At the r2SCANh level, RaTiO3 (space group R3m) shows a calculated direct band gap of 4.51 eV, a mass per unit volume of 7.75 g/cm^3 and a signed distance to the hull of all other phases (positive above) of -14 meV per atom.
According to HSE, tetragonal MgCd2TeS2 (space group No. 119) has a calculated direct band gap of 1.84 eV.
According to HSE, rhombohedral LiOCN (space group No. 160) has a calculated direct band gap of 6.52 eV.
According to GGA-PBE, rhombohedral Na3CO2I3 (space group No. 167) has a calculated direct band gap of 3.55 eV.
According to HSE, hexagonal Li5ON (space group No. 194) has a calculated direct band gap of 3.75 eV.
According to r²SCAN, hexagonal EuF2 (space group No. 189) has a calculated direct band gap of 0.06 eV.
At the HSE level, tetragonal Rb2CdGeSe4 (space group No. 121) shows a calculated direct band gap of 3.02 eV.
According to r2SCAN+U, triclinic Cs3NiO2(CO3) (space group No. 2) has a calculated direct band gap of 1.63 eV.
According to r²SCAN, K2CaC4 (space group P42/nnm) has a calculated direct band gap of 3.94 eV.
According to r2SCAN+D4, monoclinic (CNCl)(CCl4) (space group No. 11) has a calculated direct band gap of 4.81 eV.
According to HSE, tetragonal Li2MgZnAs2 (space group No. 115) has a calculated direct band gap of 1.80 eV.
At the HSE level, Ga4SeS5 (space group Pmm2) shows a calculated direct band gap of 1.82 eV.
At the r2SCAN+rVV10 level, cubic KMnCl3 shows a calculated direct band gap of 3.75 eV.
At the HSE level, cubic Cs2AgYF6 (space group No. 225) shows a calculated direct band gap of 5.62 eV, a mass per unit volume of 4.73 g/cm^3 and a signed distance to the hull of all other phases (positive above) of -10 meV per atom.
According to HSE, GaTiTaO6 (space group P42nm) has a calculated direct band gap of 3.56 eV, a mass per unit volume of 6.84 g/cm^3 and a signed distance to the hull of all other phases (positive above) of 34 meV per atom.
According to PBE0, cubic perovskite CsZnF3 has a calculated direct band gap of 7.34 eV, a mass per unit volume of 5.56 g/cm^3 and a signed distance to the hull of all other phases (positive above) of 49 meV per atom.